- pristine (001) facet of C54-type TiSi2, surface Ti atom (bonded to 2 H and 8 Si, and to C of the adsorbate; level with the adsorbate-free surface's top heavy atom) beside reacted Sn(NMe2)4 (split into C2H6NSn (on Si and Ti), 2 × C2H6N (on Ti) and C2H6N (on Si)), at a coverage of 0.64/nm²: PBEsol ΔSCF on r2SCAN+rVV10 geometries (remark: its lab check passed, but had no case like this; the thin slab distorts; the surface is metastable, as it has a lower form; its calibration, in a metal, may not carry over; other products may be lower) binding energy of the Ti 2p3/2 photoemission line (zero at the Fermi level, calibrated using one measured line) 453.83 eV
- monoclinic HfO2(010) slab contacted on both sides by TiN(001), Ti atom (bonded to 1 H at 1.85 Å and 5 N at 2.01 to 2.18 Å; bonded to the added H; in the electrode's outer plane) at interstitial H (1.7 Å into the monoclinic HfO2(010) from the electrode's outer plane) in a stack: r2SCAN ΔSCF (remark: atoms' shifts narrowly missed their lab check; one small model of the interface; the stack has a lower, rebuilt form; includes a wider rearrangement of the stack; atoms move off their sites) titanium 2p3/2 photoelectron binding energy Eb below the Fermi level, calibrated to one experimental reference line 454.88 eV, Ti 2p XPS chemical shift from the mean line of the electrode interior in the defect-free stack -0.22 eV
- (111)-oriented TiN with O on every N site of the next growth layer and H attached to one of every three such O atoms: r2SCAN ΔSCF on r2SCAN+rVV10 geometries (remark: its lab check passed, but had no case like this; an idealized termination; its calibration, in a metal, may not carry over) EB(Ti 2p3/2) in the bulk (interior line, EF = 0, calibrated to one experimental peak) 454.73 eV
- hydroxyl-covered anatase TiO2(001) with a terminal OH density of 4.7 × 10¹⁴ cm⁻², surface Ti atom (bonded to 6 O; 1.5 Å below the adsorbate-free surface's top heavy atom) beside reacted MoF6 (split into F5MoO (with O from the slab, on Ti) and F (on Ti)), at a coverage of 0.78/nm²: PBEsol ΔSCF on r2SCAN+rVV10 geometries (remark: its lab check passed, but had no case like this; the real surface's full reconstruction is left out; its calibration, in a metal, may not carry over; other products may be lower; less sure for a transition metal in a compound) Ti 2p3/2 core-level binding energy (CLBE, from the surface's pre-adsorption vacuum level, aligned to one measured peak) 463.11 eV
- gaseous titanium tetrabromide (TiBr4), Ti atom (bonded to 4 Br), isolated, in vacuum: PBEsol ΔSCF on r2SCAN+rVV10 geometries (remark: its calibration, in a metal, may not carry over; less sure for a transition metal in a compound) Ti 2p3/2 core-electron binding energy (CEBE) relative to vacuum after calibration to a single measured line 463.76 eV
- monoclinic ZrO2(010) slab contacted on both sides by TiN(001), mean line of the regular Ti atoms inside the electrode in a stack: r2SCAN ΔSCF (remark: one small model of the interface; the stack has a lower, rebuilt form) titanium 2p3/2 photoelectron binding energy Eb below the Fermi level, calibrated to one experimental reference line 455.12 eV
- a-HfO2/a-SiO2 between TiN(001) electrodes with 1.7 extra O atoms per nm², Ti atom (bonded to 1 O at 2.05 Å and 5 N at 2.06 to 2.15 Å; in the electrode's outer plane against the amorphous HfO2) in a stack: PBEsol ΔSCF on r2SCAN geometries (remark: atoms' shifts narrowly missed their lab check; one small model of the interface) titanium 2p3/2 photoelectron binding energy Eb below the Fermi level, calibrated to one experimental reference line 455.75 eV, Ti 2p chemical shift from the mean binding energy in the electrode interior 0.17 eV, initial-state ΔBE(Ti 2p) vs. mean line in the electrode interior 0.19 eV, screening part of the Ti 2p XPS chemical shift, measured from the mean peak position inside the electrode -0.02 eV
- monoclinic HfO2(001) between Ti3AlC(001) electrodes, Ti atom (bonded to 2 C at 2.02 Å, 1 O at 2.05 Å and 2 Al at 2.83 to 2.91 Å; bonded to the added O; 2.2 Å into the electrode from the electrode's outer plane) at interstitial O (4.1 Å into the electrode from the electrode's outer plane) in a stack: r2SCAN ΔSCF (remark: atoms' shifts narrowly missed their lab check; one small model of the interface; the stack's own moments are left out) titanium 2p3/2 photoelectron binding energy Eb below the Fermi level, calibrated to one experimental reference line 454.30 eV, Ti 2p XPS chemical shift from the mean line of the electrode interior in the defect-free stack 0.12 eV
- Ru(0001)-(2×2) with 0.25 ML of O in hcp sites, Ti atom (in Cl3Ti; bonded to 3 Cl, and to 2 O and Ru of the surface) of reacted TiCl4 (split into Cl3Ti (on O and Ru) and Cl (on Ru)), at a coverage of 0.99/nm²: r2SCAN ΔSCF on r2SCAN+rVV10 geometries (remark: its lab check passed, but had no case like this; its calibration, in a metal, may not carry over; other products may be lower; less sure for a transition metal in a compound) binding energy of the Ti 2p3/2 photoemission line (zero at the Fermi level, calibrated using one measured line) 455.60 eV
- amorphous Ta2O5 between TiN(001) electrodes, Ti atom (bonded to 5 N at 2.05 to 2.15 Å and 1 O at 2.21 Å; in the electrode's outer plane) in a stack: r2SCAN ΔSCF (remark: atoms' shifts narrowly missed their lab check; one small model of the interface) titanium 2p3/2 photoelectron binding energy Eb below the Fermi level, calibrated to one experimental reference line 455.37 eV, Ti 2p chemical shift from the mean binding energy in the electrode interior 0.25 eV
- bare Mo(110) surface, Ti atom (in Cl2Ti; bonded to 2 Cl, and to 4 Mo of the surface) of the adsorbed product of the step TiCl3* → TiCl2* + Cl* (earlier: TiCl4 dissociates at its bond to Cl), at a coverage of 0.89/nm²: PBEsol ΔSCF on r2SCAN+rVV10 geometries (remark: its lab check passed, but had no case like this; its calibration, in a metal, may not carry over; the product may have lower forms; less sure for a transition metal in a compound) binding energy of the Ti 2p3/2 photoemission line (zero at the Fermi level, calibrated using one measured line) 453.87 eV